Calculated properties

Q: What does RPBE give for intergranular diffusion of Ta along the Σ5 (310)[001] symmetrical tilt boundary in fcc Rh (remark: the same calculation in r2SCAN missed its lab check)?
A: The segregation energy from its most stable site in bulk Rh (negative if bound) is -0.20 eV.